First-principles data

C at the Σ13 (510)[001] symmetric tilt grain boundary in bcc Mo, one solute atom per 0.76 nm²
functional: DFT-r2SCAN
remark: this method missed its lab check
min E_seg vs. interstitial solute in bulk Mo (E_seg < 0: segregation favored): -2.65 eV